Task: estimate the HSE06 hybrid DFT result for Ca on Y's site next to F on O's site in cubic Y2O3 in Ia-3 (charge -1, spin 1/2, on the Y site with 6 O at a mean 2.28 Å, about C1 symmetry, nucleus: Y with 5 O at 2.23 to 2.35 Å and 1 F at 2.34 Å, with the most spin) (remark: hardly checked against measurements for such a metal; the orbital term is left out, and may be large; the isotropic part lacks core polarization).
Answer: principal ⁸⁹Y hyperfine value (smallest in size) -31.6 MHz, principal ⁸⁹Y hyperfine value (middle in size) -32.7 MHz and principal ⁸⁹Y hyperfine value (largest in size) -42.3 MHz

Q: What does r2SCAN+rVV10 give for the reaction Si-O + H2S → Si-SH + H-O of one molecule with one Si-O bond in a-SiOCN (11 at.% H, Si40O40N18C10H14 supercell) (at one 1.63 Å bond picked for a low transition state, with the attacked Si bonded to 4 O, and the leaving O to 2 Si at an angle of 156° to the bond, before the molecule comes) (remark: the glass is a bond-switching model)?
A: The Bader charge of the attacked Si is 3.26 e and the Bader charge of the leaving O is -1.63 e.

Task: estimate the transition-state theory on PBEsol result for a single Ge adatom on Ge(100)-(2×1), with one H on each dimer atom (remark: the same calculation in r2SCAN+rVV10 missed its lab check on barriers; the prefactor is assumed, and may be tenfold off).
Answer: rate per path of hopping in the easiest direction (25 °C) 0.013 s⁻¹, rate per path of hopping in the easiest direction (100 °C) 15 s⁻¹, rate per path of hopping in the easiest direction (250 °C) 47000 s⁻¹ and rate per path of hopping in the easiest direction (400 °C) 4.4e+06 s⁻¹

Task: estimate the r2SCAN+rVV10 result for the reaction SiH3(NiPr2) → SiH3* + NiPr2* (dissociative adsorption) on bare AlN film surface, (10-10) orientation (0.93 nm² cell).
Answer: zero-point correction to the activation barrier (from the adsorbed state) 0.00 eV, zero-point correction to the transition-state energy (relative to the separated reactants) 0.01 eV, zero-point correction to the adsorption energy before reaction 0.01 eV and zero-point correction to the reaction energy (from the separated reactants to the product) 0.01 eV

Task: estimate the r2SCAN+rVV10 result for Mg on C(111) diamond fully capped with H (one per top C atom), single-adatom limit (remark: this method missed its lab check on barriers; a barrier under about 0.01 eV isn't resolved).
Answer: hopping diffusion barrier in the easiest direction 0.000 eV

Q: What does r2SCAN+rVV10 give for W(CO)6 adsorbed on a free monolayer of WSe2 (coverage 0.66 per nm², intact)?
A: The net Bader charge on the adsorbate is -0.04 e and the vacuum level shift on adsorption is -0.03 eV.

Task: estimate the HSE06-D3(BJ)//r2SCAN+rVV10 result for the etch step (*N)(*O)2Si(OH) + H2O(g) → (*O)2Si(OH)2 + *NH (H2O breaking the Si-N back bond) on Si2N2O (amorphous, surface groups per nm²: 1.7 NH2, 3.4 OH, 3.4 NH) (at the Si that starts bonded to O at 1.62, O at 1.63, O at 1.63 and N at 1.71 Å, whose 1.71 Å bond breaks, 1.18 nm² cell) (remark: one patch of a glass that a learned potential made; one site of one small amorphous model; the surface is metastable, as it has a lower form).
Answer: calculated gap of the thin slab with its surface states (before the step) 5.24 eV, highest occupied level of the slab (before the step, relative to vacuum) -6.43 eV, lowest unoccupied level of the slab (before the step, relative to vacuum) -1.19 eV and calculated gap of the thin slab with its surface states (at the transition state) 5.21 eV

Q: What does LAK on r2SCAN geometries give for an O atom (bonded to 1 In and 2 Zn; 2.61 Å from the defect) at an O vacancy holding one H (charge -1; as H on metal; the missing O was bonded to 2 In, 1 Ga and 1 Zn; nearest metals In at 1.7 Å, Ga at 1.8 Å, Zn at 2.3 Å, In at 2.5 Å and Zn at 3.8 Å) in amorphous multicomponent oxide with In, Ga and Zn cations in a mole ratio of 4:1:1 (remark: such values missed their lab check; a learned potential made the glass; metals trap two of the electrons, and in HSE06 such forms are almost never as stable as charge +1)?
A: The quadrupole coupling C_Q of ¹⁷O is 4.07 MHz.

Task: estimate the ωB97M-V//ωB97X-D3(BJ) result for the gas-phase dissociation TeMe(NEt2)⁺ → TeMe⁺ + NEt2 (remark: not checked against measurements; the ion is at best metastable).
Answer: dissociation energy at 0 K 2.99 eV

Q: What does r2SCAN meta-GGA give for the titanium-nitrogen pair (Ti_Hf–N_i) in monoclinic HfO2 in P21/c, monoclinic (net spin 0 μB at charge +1 and 1 μB at charge 0, in a metastable form at charge +1) (remark: one charge is never the lowest (negative U); such values missed their lab check)?
A: The relaxation energy (charge +1, from the geometry of charge 0) is 1.02 eV, the Huang Rhys factor (charge +1, from the geometry of charge 0) is 24, the effective phonon energy (charge +1, along the +1/0 configuration coordinate) is 35 meV, the relaxation energy (charge 0, from the geometry of charge +1) is 1.16 eV, the Huang Rhys factor (charge 0, from the geometry of charge +1) is 29 and the effective phonon energy (charge 0, along the +1/0 configuration coordinate) is 34 meV.

Q: What does r2SCAN meta-GGA give for F on O's site in amorphous In-Ga oxide (In:Ga = 1:5) (at an O site originally bonded to Ga at 1.84 Å, Ga at 1.87 Å, In at 2.09 Å) (remark: a learned potential made the glass; not checked against measurements; one site in one model; one of its charges may have a lower form; in a larger cell the conduction band may take its electrons; includes a lasting rearrangement of the glass)?
A: The transition level below conduction band (+1/-1) is -0.85 eV.

Task: estimate the rev-vdW-DF2 result for the band of the rock of CH3 bonded to C (mixed with the skeletal bend at CH bonded to two C and O; the 5th highest in wavenumber of 5 such; 2 modes per cell) at the reacting site after the step O-H* + Hf(OiPr)4 → O-Hf(OiPr)3* + iPrOH on α-cristobalite SiO2(101) with 4.9 single silanols per nm² (1.6 nm² cell) (remark: not checked against measurements; the product may have lower forms; less sure, as it couples to atoms that were held).
Answer: infrared intensity (per cell, field normal to the surface) 2.7 km/mol

Q: What does RPBE//rev-vdW-DF2 give for SiCl4 adsorbed on Si-terminated C54-TiSi2(111) precovered with 3.3 (Cp) per nm² (1.82 nm² cell) (remark: the same calculation in rev-vdW-DF2 missed its lab check on clean surfaces; the clean surface's cell may differ in width)?
A: The change in adsorption energy from the clean surface (positive if weaker) is 0.14 eV.

Task: estimate the r2SCAN meta-GGA result for B solute at the Σ19 (116)/[1-10] symmetrical tilt grain boundary of bcc W (one solute atom per 0.62 nm²) (remark: not checked against measurements).
Answer: free-surface segregation energy from an interstitial site in bulk W (negative if bound) (solute at its most stable site on either fracture surface) -3.98 eV

Task: estimate the r2SCAN meta-GGA result for the carbon-oxygen pair (C_P–O_P) in InP (charge 0, atom: C with 4 In at 2.18 to 2.26 Å, part of the defect).
Answer: Bader charge of C (ground state) -1.15 e

Q: What does HSE06 on r2SCAN geometries give for an O atom (bonded to 1 In and 3 Zn; 3.63 Å from the defect) at an O vacancy (charge 0; the missing O was bonded to 2 In and 1 Zn; nearest metals In at 2.0 Å, In at 2.1 Å, Zn at 2.6 Å, Zn at 2.8 Å and Zn at 3.4 Å) in amorphous indium zinc oxide with an atomic In:Zn ratio of 1:3 (remark: such values missed their lab check; a learned potential made the glass; it may ionize in a larger cell; the sign means little, as η is near 1)?
A: The quadrupole coupling C_Q of ¹⁷O is 2.84 MHz.